Relaxed structures from a DFT study of Ni on Si's site at the C core of the basal 90° Shockley partial in SiC (P63mc)

They can include metastable forms and reference structures, such as a clean host or a free molecule. Learned potentials proposed many of the starting structures, and made any amorphous part.

The defect in the dipole's cell (C448NiSi447, charge -2, net moment 2 μB), relaxed in r2SCAN:
896
Lattice="19.5304 -20.1947 -1.4829 17.7455 20.1947 1.5496 0 0 12.3107" pbc="T T T"
C 7.008 -2.984 -0.078
Si 5.337 -2.251 -0.097
C 19.103 -17.97 -0.034
Si 20.905 -17.348 -0.033
C 20.984 -15.452 -0.009
C 15.689 -15.425 -0.015
Si 17.464 -14.802 -0.008
Si 22.781 -14.831 -0.001
C 17.499 -12.908 0.013
C 22.815 -12.922 0.024
Si 15.737 -12.274 0.014
Si 21.044 -12.288 0.021
Si 26.392 -12.316 0.047
C 10.429 -10.417 0.024
C 15.735 -10.397 0.032
C 21.052 -10.392 0.04
Si 13.961 -9.775 0.033
Si 19.272 -9.76 0.04
Si 24.62 -9.748 0.05
C 8.647 -7.955 0.007
Si 10.419 -7.351 0.039
C 31.812 -5.315 0.027
Si 6.937 -4.85 -0.029
Si 28.179 -4.575 0.036
C 33.734 -2.811 -0.007
C 28.17 -2.6 0.001
Si 31.968 -2.149 -0.023
C 26.398 -10.393 0.052
C 13.94 -7.899 0.051
C 19.25 -7.864 0.059
C 24.615 -7.829 0.064
C 29.973 -7.821 0.051
Si 15.694 -7.257 0.058
Si 21.021 -7.231 0.065
Si 26.399 -7.177 0.066
C 10.41 -5.511 0.063
C 15.646 -5.38 0.08
C 20.969 -5.34 0.086
C 26.383 -5.255 0.08
Si 12.134 -4.806 0.083
Si 17.39 -4.727 0.087
Si 22.736 -4.693 0.094
C 12.082 -2.936 0.126
C 17.286 -2.838 0.108
C 22.623 -2.8 0.123
Si 15.485 -2.216 0.119
Si 20.792 -2.187 0.116
Si 26.225 -2.075 0.131
C 15.297 -0.335 0.123
C 20.582 -0.305 0.135
Si 18.771 0.32 0.123
Si 10.319 -2.37 0.168
Si 13.451 0.265 0.19
Si 24.047 0.369 0.194
C 25.843 -0.22 0.3
C 9.871 -0.57 0.451
C 8.332 -0.568 1.11
C 29.621 -0.194 1.302
Si 7.896 -2.384 1.445
C 2.928 -0.319 1.415
Si 4.771 0.288 1.375
Si 31.412 0.386 1.424
C 4.94 2.182 1.435
Si 6.794 2.753 1.448
Si 18.247 -17.334 1.507
C 23.659 -15.473 1.534
C 18.329 -15.441 1.527
Si 14.834 -14.776 1.527
Si 20.113 -14.814 1.533
C 14.857 -12.894 1.549
Si 7.768 -7.348 1.54
C 7.778 -5.499 1.523
C 4.434 -2.879 1.452
C 30.998 -2.758 1.529
Si 2.716 -2.213 1.454
Si 34.67 -2.185 1.525
Si 29.209 -2.05 1.499
C 34.878 -0.291 1.488
Si 36.685 0.332 1.501
C 31.587 2.275 1.497
Si 33.361 2.882 1.511
Si 28.167 3.021 1.524
C 6.824 4.673 1.499
C 28.18 4.868 1.54
Si 29.949 5.452 1.538
C 12.207 9.783 1.55
Si 10.43 10.439 1.544
C 15.799 12.311 1.53
C 21.099 12.281 1.535
Si 17.584 12.931 1.528
Si 22.872 12.888 1.537
Si 12.242 12.975 1.528
C 17.643 14.824 1.507
C 22.907 14.76 1.514
Si 14.099 15.485 1.503
Si 19.436 15.452 1.503
C 19.551 17.348 1.473
Si 17.811 17.995 1.472
C 20.151 -12.914 1.556
C 25.489 -12.945 1.579
Si 13.092 -12.27 1.55
Si 18.384 -12.283 1.556
Si 23.716 -12.298 1.569
C 13.088 -10.406 1.567
C 18.388 -10.395 1.575
C 23.725 -10.389 1.584
Si 11.313 -9.803 1.566
Si 16.613 -9.763 1.575
Si 21.943 -9.756 1.583
Si 27.292 -9.747 1.595
C 11.301 -7.946 1.578
C 16.588 -7.876 1.595
C 21.928 -7.851 1.601
C 27.296 -7.816 1.601
Si 13.05 -7.287 1.593
Si 18.35 -7.242 1.601
Si 23.706 -7.21 1.606
Si 29.08 -7.17 1.589
C 13.016 -5.419 1.619
C 18.295 -5.357 1.623
C 23.665 -5.31 1.626
C 29.092 -5.233 1.576
Si 9.542 -4.904 1.603
Si 14.754 -4.751 1.625
Si 20.052 -4.714 1.629
Si 30.924 -4.659 1.563
Si 25.445 -4.645 1.63
C 10.493 2.187 1.611
C 15.939 2.2 1.643
C 21.251 2.228 1.644
C 26.432 2.389 1.637
Si 12.263 2.744 1.628
Si 17.694 2.833 1.636
Si 22.986 2.875 1.644
C 12.248 4.684 1.597
C 17.616 4.725 1.608
C 22.922 4.759 1.61
Si 8.635 5.286 1.564
Si 14.016 5.33 1.599
Si 19.377 5.362 1.605
Si 24.663 5.43 1.595
C 8.636 7.228 1.555
C 13.996 7.246 1.576
C 19.34 7.256 1.582
C 24.643 7.299 1.577
C 29.955 7.319 1.558
Si 12.205 7.863 1.568
Si 17.557 7.877 1.577
Si 22.869 7.893 1.579
Si 28.18 7.923 1.562
C 17.55 9.771 1.557
C 22.856 9.764 1.563
Si 15.776 10.407 1.55
Si 21.089 10.396 1.556
Si 26.397 10.381 1.566
C 9.554 -3.087 1.667
C 14.668 -2.879 1.653
C 19.938 -2.822 1.653
C 25.352 -2.746 1.667
Si 12.884 -2.242 1.666
Si 18.124 -2.201 1.651
Si 23.486 -2.157 1.667
C 12.724 -0.419 1.703
C 17.93 -0.318 1.664
C 23.222 -0.279 1.719
Si 16.104 0.303 1.673
Si 21.418 0.337 1.679
Si 26.624 0.544 1.882
Ni 10.784 0.179 1.997
Si 7.559 0.192 2.768
Si 28.833 0.548 2.805
C 5.62 -0.364 2.881
C 19.103 -17.97 3.043
Si 20.905 -17.348 3.044
Si 6.935 -4.851 3.047
C 7.006 -2.986 2.999
Si 5.337 -2.248 2.978
C 32.237 -0.262 2.977
Si 2.076 0.318 2.962
Si 34.037 0.349 3.022
C 7.694 2.097 2.98
C 2.241 2.212 2.985
C 34.205 2.239 3.048
C 29.009 2.395 3.041
Si 4.064 2.82 2.981
Si 30.768 2.944 3.044
Si 5.938 5.326 3.037
C 14.975 14.842 3.045
C 20.288 14.805 3.047
Si 22.072 15.423 3.044
Si 16.779 15.465 3.042
C 16.893 17.363 3.016
C 20.984 -15.452 3.068
C 15.689 -15.425 3.063
Si 17.464 -14.802 3.069
Si 22.781 -14.831 3.076
C 17.499 -12.908 3.091
C 22.815 -12.922 3.101
Si 15.737 -12.274 3.091
Si 21.044 -12.288 3.099
Si 26.391 -12.316 3.125
C 10.429 -10.417 3.101
C 15.735 -10.397 3.11
C 21.052 -10.392 3.118
C 26.398 -10.393 3.13
Si 13.961 -9.774 3.11
Si 19.272 -9.76 3.118
Si 24.62 -9.748 3.127
C 8.647 -7.954 3.085
C 13.939 -7.899 3.128
C 19.25 -7.864 3.137
C 24.615 -7.829 3.142
C 29.973 -7.821 3.129
Si 10.419 -7.349 3.115
Si 15.694 -7.256 3.138
Si 21.021 -7.231 3.143
Si 26.399 -7.177 3.144
C 10.408 -5.508 3.14
C 31.812 -5.315 3.105
Si 28.179 -4.575 3.113
C 33.735 -2.811 3.07
C 28.17 -2.6 3.078
Si 31.968 -2.149 3.054
Si 9.566 2.668 3.106
C 9.524 4.642 3.125
C 14.937 4.711 3.144
C 20.277 4.736 3.149
C 25.547 4.83 3.135
C 30.813 4.816 3.071
Si 11.318 5.29 3.123
Si 16.705 5.349 3.142
Si 22.029 5.38 3.144
Si 27.301 5.466 3.09
C 11.312 7.226 3.108
C 16.673 7.252 3.119
C 21.996 7.265 3.121
C 27.295 7.325 3.099
Si 9.532 7.864 3.095
Si 14.884 7.871 3.112
Si 20.219 7.882 3.118
Si 25.52 7.913 3.112
C 9.537 9.794 3.083
C 14.883 9.775 3.093
C 20.207 9.765 3.098
C 25.511 9.77 3.106
Si 13.105 10.416 3.086
Si 18.437 10.402 3.092
Si 23.738 10.386 3.099
C 13.126 12.331 3.07
C 18.457 12.298 3.07
C 23.738 12.256 3.081
Si 14.92 12.944 3.066
Si 20.234 12.918 3.07
C 15.645 -5.379 3.162
C 20.969 -5.34 3.164
C 26.383 -5.255 3.158
Si 12.125 -4.791 3.157
Si 17.389 -4.725 3.166
Si 22.736 -4.693 3.172
C 12.062 -2.91 3.197
C 17.281 -2.837 3.19
C 22.622 -2.8 3.202
Si 10.286 -2.334 3.226
Si 15.478 -2.213 3.193
Si 20.792 -2.187 3.195
Si 26.225 -2.075 3.209
C 15.275 -0.333 3.23
C 20.581 -0.304 3.214
Si 13.406 0.271 3.227
Si 18.769 0.321 3.203
C 13.239 2.171 3.185
C 18.606 2.214 3.179
C 23.868 2.259 3.189
Si 15.004 2.81 3.174
Si 20.354 2.849 3.177
Si 25.57 2.97 3.174
Si 24.047 0.369 3.272
C 25.843 -0.22 3.377
C 9.736 -0.573 3.647
C 8.235 -0.586 4.267
C 29.622 -0.194 4.379
Si 4.768 0.285 4.443
C 4.433 -2.88 4.531
Si 7.866 -2.408 4.546
Si 2.715 -2.214 4.532
C 2.927 -0.32 4.493
Si 31.412 0.386 4.501
C 4.94 2.18 4.512
Si 6.793 2.756 4.519
C 19.552 17.347 4.55
Si 17.812 17.995 4.549
C 18.004 19.891 4.522
Si 18.247 -17.334 4.584
C 23.658 -15.473 4.612
C 18.328 -15.442 4.605
Si 14.834 -14.776 4.605
Si 20.113 -14.814 4.61
C 14.857 -12.894 4.627
C 20.151 -12.914 4.633
Si 13.092 -12.269 4.628
Si 18.384 -12.283 4.633
Si 23.715 -12.298 4.646
C 13.087 -10.406 4.645
Si 11.312 -9.803 4.643
Si 7.766 -7.349 4.617
C 7.774 -5.5 4.603
Si 30.924 -4.659 4.64
C 30.999 -2.758 4.607
Si 34.67 -2.185 4.603
Si 29.209 -2.05 4.577
C 34.878 -0.291 4.566
Si 36.685 0.332 4.578
C 31.587 2.275 4.575
Si 33.361 2.882 4.589
Si 28.167 3.021 4.602
C 6.822 4.675 4.576
C 28.18 4.868 4.618
Si 8.632 5.287 4.637
Si 29.949 5.452 4.616
C 8.634 7.228 4.636
C 29.955 7.319 4.636
Si 12.203 7.862 4.644
Si 28.18 7.923 4.64
C 12.207 9.781 4.628
C 17.55 9.77 4.634
C 22.856 9.763 4.64
Si 10.43 10.439 4.621
Si 15.776 10.407 4.628
Si 21.088 10.396 4.634
Si 26.397 10.382 4.644
C 15.799 12.31 4.608
C 21.098 12.281 4.613
Si 17.584 12.931 4.606
Si 22.872 12.887 4.614
Si 12.242 12.975 4.606
C 17.643 14.824 4.584
C 22.906 14.76 4.592
Si 14.099 15.485 4.581
Si 19.436 15.452 4.58
C 25.488 -12.945 4.656
C 18.388 -10.395 4.652
C 23.725 -10.389 4.662
Si 16.613 -9.763 4.653
Si 21.943 -9.756 4.661
Si 27.292 -9.747 4.672
C 11.3 -7.945 4.654
C 16.588 -7.876 4.673
C 21.928 -7.851 4.679
C 27.296 -7.816 4.679
Si 13.049 -7.286 4.667
Si 18.35 -7.241 4.679
Si 23.706 -7.21 4.684
Si 29.08 -7.17 4.667
C 13.012 -5.416 4.691
C 18.295 -5.356 4.701
C 23.666 -5.31 4.704
C 29.092 -5.233 4.654
Si 9.538 -4.908 4.679
Si 14.744 -4.744 4.701
Si 20.052 -4.713 4.707
Si 25.445 -4.645 4.708
C 9.542 -3.09 4.745
C 14.644 -2.856 4.73
C 19.936 -2.822 4.731
C 25.352 -2.745 4.745
Si 12.848 -2.245 4.742
Si 18.123 -2.199 4.729
Si 23.486 -2.157 4.745
C 17.929 -0.316 4.746
C 10.513 2.104 4.73
C 15.938 2.203 4.721
C 21.251 2.229 4.721
C 26.432 2.389 4.715
Si 12.299 2.764 4.71
Si 17.695 2.834 4.713
Si 22.986 2.876 4.721
C 12.238 4.677 4.677
C 17.616 4.726 4.686
C 22.922 4.759 4.687
Si 14.017 5.328 4.675
Si 19.377 5.363 4.683
Si 24.663 5.43 4.673
C 13.993 7.242 4.654
C 19.34 7.257 4.66
C 24.643 7.299 4.655
Si 17.557 7.877 4.655
Si 22.869 7.893 4.657
C 12.564 -0.37 4.817
C 23.222 -0.279 4.797
Si 16.106 0.308 4.751
Si 21.419 0.337 4.757
Si 10.677 0.199 4.95
Si 26.625 0.544 4.959
Si 7.471 0.189 5.852
Si 28.833 0.548 5.883
C 5.598 -0.365 5.972
Si 2.075 0.319 6.039
C 19.103 -17.97 6.121
Si 20.905 -17.348 6.122
C 20.984 -15.452 6.146
C 15.689 -15.425 6.14
Si 17.464 -14.802 6.147
Si 6.931 -4.859 6.132
C 6.994 -2.998 6.095
C 33.735 -2.811 6.148
Si 5.327 -2.257 6.063
Si 31.968 -2.149 6.132
C 32.237 -0.262 6.054
Si 34.036 0.349 6.099
C 7.682 2.1 6.058
C 2.241 2.211 6.062
C 34.205 2.239 6.125
C 29.009 2.395 6.119
Si 4.062 2.821 6.057
Si 30.768 2.944 6.121
C 30.813 4.816 6.149
Si 5.936 5.327 6.114
C 13.126 12.331 6.147
C 18.456 12.298 6.148
Si 14.92 12.944 6.143
Si 20.234 12.918 6.147
C 14.975 14.842 6.123
C 20.287 14.805 6.125
Si 22.071 15.422 6.122
Si 16.779 15.465 6.119
C 16.893 17.363 6.093
Si 22.78 -14.83 6.153
C 17.499 -12.908 6.168
C 22.815 -12.922 6.179
Si 15.736 -12.274 6.169
Si 21.043 -12.288 6.177
Si 26.39 -12.316 6.202
C 10.429 -10.417 6.179
C 15.735 -10.396 6.187
C 21.052 -10.391 6.195
C 26.399 -10.394 6.207
Si 13.961 -9.774 6.187
Si 19.272 -9.76 6.195
Si 24.62 -9.749 6.205
C 8.647 -7.954 6.162
C 13.939 -7.897 6.204
C 19.25 -7.864 6.214
C 24.616 -7.83 6.22
C 29.973 -7.821 6.207
Si 10.419 -7.351 6.193
Si 15.693 -7.253 6.213
Si 21.021 -7.231 6.221
Si 26.399 -7.177 6.221
C 10.409 -5.508 6.217
C 15.641 -5.373 6.236
C 20.969 -5.34 6.241
C 26.384 -5.255 6.235
C 31.812 -5.315 6.182
Si 12.131 -4.805 6.235
Si 17.387 -4.724 6.242
Si 22.736 -4.693 6.249
Si 28.179 -4.575 6.191
C 28.17 -2.6 6.156
Si 9.548 2.689 6.216
C 9.525 4.632 6.198
C 14.936 4.711 6.222
C 20.277 4.737 6.227
C 25.547 4.831 6.213
Si 11.319 5.292 6.205
Si 16.706 5.35 6.219
Si 22.03 5.38 6.222
Si 27.301 5.467 6.168
C 11.31 7.223 6.186
C 16.672 7.252 6.197
C 21.996 7.266 6.199
C 27.295 7.325 6.177
Si 9.53 7.865 6.172
Si 14.883 7.87 6.19
Si 20.219 7.882 6.196
Si 25.52 7.913 6.19
C 9.538 9.793 6.161
C 14.882 9.773 6.17
C 20.207 9.765 6.176
C 25.511 9.771 6.184
Si 13.104 10.416 6.164
Si 18.437 10.402 6.17
Si 23.737 10.385 6.177
C 23.737 12.255 6.159
C 12.073 -2.924 6.28
C 17.275 -2.834 6.265
C 22.622 -2.799 6.279
Si 10.302 -2.386 6.305
Si 15.471 -2.215 6.27
Si 20.792 -2.187 6.272
Si 26.226 -2.075 6.286
C 15.252 -0.332 6.297
C 20.582 -0.304 6.292
Si 13.411 0.28 6.332
Si 18.771 0.322 6.28
Si 24.049 0.369 6.349
C 13.245 2.174 6.27
C 18.607 2.215 6.257
C 23.869 2.259 6.266
Si 15.014 2.814 6.254
Si 20.355 2.85 6.255
Si 25.57 2.97 6.252
C 25.844 -0.22 6.455
C 9.875 -0.561 6.64
C 8.288 -0.558 7.292
C 29.622 -0.194 7.457
Si 4.754 0.289 7.531
C 4.428 -2.88 7.613
Si 7.884 -2.392 7.612
Si 2.71 -2.214 7.612
C 2.922 -0.32 7.574
C 34.878 -0.291 7.644
Si 31.412 0.386 7.579
C 4.936 2.182 7.591
Si 6.784 2.763 7.601
C 19.551 17.348 7.628
Si 17.811 17.995 7.627
C 18.003 19.891 7.6
Si 18.247 -17.333 7.662
C 23.657 -15.471 7.689
C 18.329 -15.441 7.683
Si 14.834 -14.776 7.683
Si 20.113 -14.814 7.688
C 14.857 -12.894 7.704
C 20.151 -12.914 7.711
C 25.487 -12.943 7.734
Si 13.092 -12.27 7.705
Si 18.384 -12.283 7.711
Si 23.714 -12.297 7.724
C 13.088 -10.406 7.722
C 18.388 -10.394 7.73
C 23.725 -10.389 7.739
Si 11.312 -9.804 7.721
Si 16.612 -9.762 7.73
Si 21.943 -9.755 7.738
Si 27.292 -9.747 7.75
C 11.301 -7.946 7.732
C 16.587 -7.875 7.749
Si 7.768 -7.35 7.697
Si 13.051 -7.29 7.745
Si 29.08 -7.17 7.745
C 7.779 -5.5 7.683
C 29.092 -5.233 7.732
Si 30.924 -4.659 7.718
C 30.999 -2.758 7.684
Si 34.67 -2.185 7.68
Si 29.209 -2.05 7.655
Si 36.684 0.332 7.656
C 31.587 2.275 7.652
Si 33.361 2.882 7.666
Si 28.167 3.021 7.679
C 6.82 4.678 7.654
C 28.18 4.868 7.695
Si 8.63 5.285 7.718
Si 29.949 5.452 7.693
C 8.636 7.224 7.711
C 13.992 7.241 7.732
C 19.34 7.257 7.738
C 24.644 7.299 7.733
C 29.955 7.319 7.713
Si 12.203 7.862 7.723
Si 17.557 7.877 7.733
Si 22.869 7.893 7.734
Si 28.18 7.923 7.717
C 12.207 9.781 7.705
C 17.55 9.77 7.712
C 22.856 9.764 7.719
Si 10.43 10.44 7.698
Si 15.776 10.406 7.706
Si 21.088 10.395 7.712
Si 26.397 10.381 7.722
C 15.799 12.31 7.685
C 21.097 12.28 7.691
Si 17.584 12.931 7.683
Si 22.87 12.885 7.692
Si 12.242 12.975 7.683
C 17.643 14.824 7.662
C 22.903 14.756 7.671
Si 14.099 15.485 7.658
Si 19.435 15.451 7.658
C 21.928 -7.851 7.756
C 27.296 -7.816 7.756
Si 18.35 -7.241 7.756
Si 23.706 -7.21 7.762
C 13.015 -5.421 7.771
C 18.294 -5.355 7.777
C 23.666 -5.31 7.781
Si 9.541 -4.91 7.758
Si 14.747 -4.746 7.78
Si 20.051 -4.713 7.784
Si 25.445 -4.645 7.785
C 9.554 -3.084 7.824
C 14.648 -2.857 7.81
C 19.935 -2.821 7.807
C 25.353 -2.746 7.822
Si 12.857 -2.252 7.829
Si 18.121 -2.2 7.805
Si 23.487 -2.157 7.822
C 17.923 -0.316 7.818
Si 16.099 0.308 7.828
Si 21.422 0.338 7.833
C 10.51 2.092 7.809
C 15.94 2.203 7.799
C 21.252 2.229 7.798
C 26.432 2.389 7.793
Si 12.302 2.766 7.799
Si 17.698 2.835 7.791
Si 22.987 2.876 7.799
C 12.237 4.675 7.756
C 17.616 4.726 7.764
C 22.923 4.76 7.765
Si 14.018 5.328 7.755
Si 19.377 5.363 7.761
Si 24.664 5.431 7.751
C 12.577 -0.372 7.909
C 23.224 -0.279 7.874
Si 26.625 0.544 8.037
Si 10.699 0.189 8.067
Si 7.495 0.203 8.919
C 5.612 -0.362 9.042
Si 28.833 0.548 8.96
Si 5.333 -2.254 9.138
C 32.236 -0.262 9.132
Si 2.072 0.32 9.12
C 7.684 2.106 9.132
C 2.239 2.212 9.14
Si 4.06 2.823 9.137
C 19.102 -17.97 9.199
Si 20.904 -17.347 9.201
C 20.984 -15.452 9.224
C 15.689 -15.425 9.218
Si 17.464 -14.802 9.224
Si 22.781 -14.83 9.232
C 17.499 -12.908 9.246
Si 15.737 -12.275 9.246
C 8.648 -7.956 9.241
Si 6.936 -4.852 9.207
C 7.006 -2.984 9.162
C 33.734 -2.811 9.226
C 28.17 -2.6 9.234
Si 31.968 -2.149 9.21
Si 34.036 0.349 9.177
C 34.205 2.239 9.203
C 29.009 2.395 9.196
Si 30.768 2.944 9.199
C 30.813 4.816 9.227
Si 5.934 5.329 9.194
Si 27.301 5.466 9.245
Si 9.531 7.867 9.249
C 9.538 9.794 9.238
C 14.882 9.774 9.248
Si 13.105 10.416 9.241
Si 18.437 10.402 9.247
C 13.126 12.331 9.225
C 18.456 12.298 9.226
C 23.738 12.256 9.237
Si 14.92 12.944 9.221
Si 20.234 12.917 9.225
C 14.975 14.842 9.201
C 20.286 14.805 9.203
Si 22.069 15.421 9.201
Si 16.778 15.465 9.197
C 16.893 17.363 9.171
C 22.815 -12.922 9.257
Si 21.044 -12.288 9.255
Si 26.39 -12.314 9.279
C 10.429 -10.418 9.257
C 15.735 -10.397 9.265
C 21.052 -10.391 9.273
C 26.398 -10.392 9.285
Si 13.962 -9.775 9.265
Si 19.272 -9.76 9.273
Si 24.62 -9.748 9.283
C 13.94 -7.899 9.282
C 19.25 -7.864 9.291
C 24.615 -7.829 9.297
C 29.973 -7.821 9.284
Si 10.42 -7.353 9.271
Si 15.693 -7.255 9.291
Si 21.021 -7.231 9.298
Si 26.399 -7.177 9.299
C 10.411 -5.511 9.294
C 15.643 -5.375 9.314
C 20.969 -5.34 9.318
C 26.384 -5.255 9.313
C 31.812 -5.315 9.26
Si 12.135 -4.81 9.316
Si 17.388 -4.725 9.32
Si 22.737 -4.693 9.326
Si 28.179 -4.575 9.269
C 17.278 -2.835 9.343
Si 20.793 -2.187 9.348
C 13.246 2.173 9.348
C 18.609 2.215 9.333
C 23.869 2.259 9.344
Si 9.552 2.689 9.307
Si 15.016 2.814 9.335
Si 20.356 2.85 9.332
Si 25.57 2.97 9.329
C 9.526 4.633 9.274
C 14.936 4.711 9.3
C 20.278 4.737 9.304
C 25.547 4.83 9.291
Si 11.32 5.293 9.288
Si 16.707 5.35 9.298
Si 22.03 5.38 9.299
C 11.31 7.224 9.264
C 16.672 7.252 9.274
C 21.997 7.266 9.277
C 27.296 7.325 9.255
Si 14.883 7.87 9.269
Si 20.219 7.882 9.273
Si 25.52 7.912 9.268
C 20.207 9.765 9.254
C 25.511 9.77 9.262
Si 23.738 10.385 9.255
C 12.082 -2.931 9.361
C 22.623 -2.8 9.356
Si 10.316 -2.395 9.398
Si 15.475 -2.216 9.353
Si 26.225 -2.075 9.364
C 15.26 -0.333 9.376
C 20.584 -0.304 9.366
Si 13.419 0.277 9.429
Si 18.775 0.322 9.353
Si 24.048 0.369 9.427
C 25.844 -0.22 9.533
C 9.901 -0.561 9.712
C 8.306 -0.559 10.348
C 29.621 -0.194 10.535
C 2.927 -0.319 10.649
Si 4.764 0.291 10.609
Si 18.247 -17.333 10.74
C 4.432 -2.878 10.688
Si 7.897 -2.389 10.687
Si 2.713 -2.214 10.688
Si 29.209 -2.05 10.732
C 34.878 -0.291 10.722
Si 36.683 0.333 10.735
Si 31.412 0.386 10.657
C 4.937 2.184 10.667
C 31.587 2.275 10.73
Si 6.786 2.763 10.683
Si 33.361 2.882 10.744
C 6.82 4.679 10.73
C 17.642 14.824 10.74
C 22.906 14.76 10.748
Si 14.099 15.485 10.736
Si 19.435 15.451 10.737
C 19.549 17.348 10.707
Si 17.81 17.995 10.705
C 18.002 19.891 10.679
C 23.658 -15.472 10.767
C 18.329 -15.441 10.76
Si 14.834 -14.776 10.76
Si 20.113 -14.814 10.766
C 14.857 -12.894 10.782
C 20.151 -12.914 10.789
C 25.489 -12.944 10.812
Si 13.092 -12.27 10.783
Si 18.384 -12.283 10.789
Si 23.716 -12.298 10.802
C 13.088 -10.406 10.8
C 18.388 -10.395 10.807
C 23.725 -10.389 10.817
Si 11.313 -9.804 10.799
Si 16.613 -9.763 10.808
Si 21.943 -9.756 10.816
Si 27.292 -9.747 10.828
C 11.301 -7.947 10.81
C 16.588 -7.877 10.826
C 21.928 -7.851 10.834
C 27.296 -7.816 10.834
Si 7.767 -7.349 10.773
Si 13.051 -7.291 10.824
Si 18.35 -7.242 10.833
Si 23.706 -7.21 10.839
Si 29.08 -7.17 10.822
C 7.778 -5.5 10.758
C 13.017 -5.424 10.85
C 29.092 -5.233 10.809
Si 9.543 -4.913 10.836
Si 30.924 -4.659 10.796
C 30.998 -2.758 10.762
Si 34.669 -2.185 10.759
Si 28.167 3.021 10.757
C 12.238 4.676 10.834
C 17.617 4.726 10.841
C 22.922 4.759 10.842
C 28.18 4.868 10.773
Si 8.63 5.295 10.795
Si 14.018 5.328 10.835
Si 19.378 5.363 10.838
Si 24.664 5.43 10.828
Si 29.949 5.452 10.771
C 8.634 7.231 10.784
C 13.993 7.242 10.81
C 19.34 7.257 10.815
C 24.644 7.299 10.81
C 29.955 7.319 10.791
Si 12.203 7.864 10.802
Si 17.558 7.877 10.811
Si 22.869 7.893 10.812
Si 28.18 7.922 10.795
C 12.207 9.782 10.782
C 17.55 9.771 10.79
C 22.856 9.764 10.796
Si 10.43 10.439 10.777
Si 15.776 10.407 10.783
Si 21.088 10.396 10.789
Si 26.397 10.381 10.8
C 15.799 12.31 10.763
C 21.099 12.281 10.768
Si 17.584 12.931 10.761
Si 22.872 12.887 10.77
Si 12.242 12.975 10.761
C 18.296 -5.357 10.854
C 23.665 -5.31 10.859
Si 14.748 -4.748 10.86
Si 20.052 -4.714 10.861
Si 25.445 -4.645 10.863
C 9.558 -3.095 10.9
C 14.653 -2.861 10.889
C 19.939 -2.822 10.884
C 25.352 -2.745 10.9
Si 12.861 -2.251 10.915
Si 18.127 -2.2 10.882
Si 23.486 -2.157 10.9
C 17.938 -0.316 10.889
Si 16.12 0.307 10.902
Si 21.419 0.337 10.911
C 10.508 2.096 10.883
C 15.944 2.203 10.875
C 21.251 2.228 10.876
C 26.432 2.389 10.87
Si 12.3 2.76 10.883
Si 17.699 2.835 10.868
Si 22.986 2.876 10.877
C 12.584 -0.376 10.988
C 23.222 -0.279 10.951
Si 26.624 0.544 11.115
Si 10.689 0.188 11.197
Si 7.519 0.203 12
Si 28.833 0.548 12.038
C 5.619 -0.361 12.117
C 32.236 -0.262 12.21
Si 2.076 0.319 12.196
C 7.689 2.109 12.206
C 2.24 2.212 12.218
Si 4.063 2.821 12.216
C 16.892 17.363 12.249
Si 34.036 0.349 12.255
C 34.205 2.239 12.281
C 29.009 2.395 12.274
Si 30.768 2.944 12.277
C 9.522 4.656 12.339
C 30.813 4.816 12.304
Si 5.938 5.327 12.273
Si 27.301 5.466 12.323
C 11.312 7.229 12.341
C 27.296 7.325 12.332
Si 9.531 7.865 12.327
Si 14.884 7.872 12.346
Si 25.52 7.912 12.345
C 9.537 9.794 12.316
C 14.883 9.775 12.325
C 20.207 9.766 12.332
C 25.511 9.77 12.339
Si 13.105 10.417 12.319
Si 18.437 10.402 12.325
Si 23.738 10.385 12.332
C 13.126 12.331 12.302
C 18.457 12.298 12.304
C 23.738 12.256 12.314
Si 14.92 12.944 12.299
Si 20.234 12.918 12.303
C 14.975 14.842 12.279
C 20.287 14.805 12.28
Si 22.071 15.423 12.279
Si 16.778 15.465 12.275
C 13.252 2.167 12.421
C 18.607 2.214 12.412
C 23.868 2.259 12.422
Si 9.563 2.71 12.391
Si 15.01 2.812 12.411
Si 20.354 2.849 12.41
Si 25.57 2.97 12.407
C 14.939 4.712 12.378
C 20.277 4.736 12.382
C 25.547 4.83 12.368
Si 11.321 5.296 12.367
Si 16.706 5.35 12.375
Si 22.029 5.38 12.377
C 16.673 7.252 12.352
C 21.996 7.266 12.354
Si 20.219 7.882 12.351
C 18.004 19.891 13.755
